Calculated properties

diffusion of the O interstitial or interstitialcy along the Σ13 (510)[001] symmetric tilt grain boundary in rock-salt TiN was studied in DFT (r2SCAN) (remark: not checked against measurements), where its segregation energy relative to the same defect in bulk TiN (negative = favourable) equals -6.13 eV.